Q: What does LAK on r2SCAN geometries give for an O atom (neighbours Ga at 1.80 Å (which has 3 O), Zn at 1.94 Å (5 O), In at 2.11 Å (6 O); 2.75 Å from the defect) at an O vacancy (charge +1; the missing O was bonded to 1 In, 1 Ga and 2 Zn; nearest metals Ga at 1.8 Å, Zn at 2.1 Å, In at 2.3 Å, Zn at 2.7 Å and Ga at 3.5 Å) in a-InGaZnO4 (cooling rate 270 K/ps) (remark: a learned potential made the glass; it may ionize in a larger cell; this form is never the stable one in HSE06)?
A: The site-projected s spin magnetisation (PAW sphere) is 0.005 electrons and the p component of the local spin magnetization in the PAW sphere is 0.076 electrons.